At the HSE06 level, the C_{B}-V_{B} associate in cubic BN (charge +1, spin 3/2, about Cs symmetry, nucleus: B with 4 N at 1.53 to 1.57 Å, 3.08 Å from the atom with the most spin, mean of 2 alike) (remark: in a test radical the isotropic part was over 25% off the all-electron value) shows a principal ¹¹B hyperfine coupling constant of smallest magnitude of -4.15 MHz, a principal ¹¹B hyperfine coupling constant with the second-largest absolute value of -6.98 MHz, a ¹¹B hyperfine tensor eigenvalue of largest magnitude of -7.61 MHz and a part of the ¹¹B hyperfine constant a_iso due to core-electron spin polarization of 0.60 MHz.